Computed values

With r2SCAN, we obtain for gallium molybdenum oxide (GaMoO4) (C2/m, #12) a B_0 of 140 GPa.